{"formula": "the gas-phase reaction BH2(OSiMe3) → BH + SiMe3(OH)", "xc": "transition-state theory on ωB97M-V//PBE0-D3(BJ)", "remark": "not checked against measurements; the saddle lies below the separated products", "log10[k∞(200 °C)/s⁻¹]": -36.7, "log10[k∞(300 °C)/s⁻¹]": -27.5, "log10[k∞(400 °C)/s⁻¹]": -21.3}
{"formula": "the gas-phase reaction BH2Me → BH + CH4", "xc": "transition-state theory on ωB97M-V//PBE0-D3(BJ)", "remark": "not checked against measurements", "log10[k∞(200 °C)/s⁻¹]": -30.7, "log10[k∞(300 °C)/s⁻¹]": -23.0, "log10[k∞(400 °C)/s⁻¹]": -17.5}